Computed values

Formula & Symmetry & System & Method & Result \\
\hline
MoVS4 & - & sheet & PBEsol & mean distance to the nearest neighbour 2.346 Å; height between the outermost atoms 3.094 Å; lattice constant a 3.120 Å; lattice constant b 5.409 Å; mean distance from the Mo site to its 6 nearest neighbours 2.393 Å \\
HfGe2SnO8 & P-4m2 & on the lattice of HfZr2SnO8 & PBE & mean distance to the nearest neighbour 2.010 Å; mean distance from the Ge site to its 4 nearest neighbours 1.993 Å \\
Ta2SiTe2 & - & nanosheet & PBEsol & mean distance to the nearest neighbour 2.629 Å; height between the outermost atoms 6.394 Å; lattice constant a 3.667 Å; mean distance from the Te site to its 3 nearest neighbours 2.823 Å \\
Mo6WC7 & Cm & +2% biaxial strain in the (100) plane, other dimensions held & PBE & mean distance to the nearest neighbour 2.205 Å; shortest distance from W to its first shell of neighbours 2.201 Å; longest distance from W to its first shell of neighbours 2.241 Å \\
wurtzite gallium nitride & P63mc & on the lattice of AlN & PBEsol & mean distance to the nearest neighbour 1.894 Å; mean distance from the Ga site to its 4 nearest neighbours 1.894 Å \\
hexagonal molybdenum ditelluride & - & +2% uniaxial strain along [11-20], other dimensions held & r2SCAN+rVV10 & mean distance to the nearest neighbour 2.723 Å; shortest distance from Mo to its first shell of neighbours 2.723 Å; longest distance from Mo to its first shell of neighbours 2.736 Å \\
GeSi5N8 & I-4 & +1.6% biaxial strain in the (001) plane, other dimensions held & PBEsol & mean distance to the nearest neighbour 1.768 Å; shortest distance from Si to its first shell of neighbours 1.751 Å; longest distance from Si to its first shell of neighbours 1.780 Å \\
NbTiSr2O6 & P4/mmm & -2.4% biaxial strain in the (110) plane, other dimensions held & PBEsol & mean distance to the nearest neighbour 2.087 Å; shortest distance from Ti to its first shell of neighbours 1.912 Å; longest distance from Ti to its first shell of neighbours 1.958 Å \\